DFT results

formula  space group  method  first-neighbor distance r(Ir–Cu) [Å]  first-neighbor distance r(Ba–Cu) [Å]
BaIrCu₂  #166  r2SCAN  2.50  3.00